[r2SCAN] Zr3Se, (110) film, about 8 Å thick: computed electronic band gap = 0.00 eV
[r2SCAN] MnFe2PtNi4 (space group Amm2): volumetric mass density = 10.30 g/cm3, average distance from each atom to its closest neighbor = 2.531 Å, lattice parameter a = 3.500 Å, lattice parameter b = 5.256 Å, c-axis length = 10.46 Å, Mn–neighbour distance averaged over the 12 closest atoms = 2.580 Å
[PET-OMAD-S (machine-learned potential)] Y5Ge3O (space group P63/mcm), La substituting for Y (8-fold site), 1 in 20: substitutional energy = 0.67 eV
[r²SCAN+SOC] Au5Ag6In3 (space group P3m1), Sn at the In position (site 3 of 3), 11.1% Sn: density of states within about 0.4 eV of the Fermi energy = 0.284 states/eV per atom